Within HSE, BaCaFeO<sub>6</sub>Sr (space group F-43m) is found to have a calculated band gap of 0.00 eV.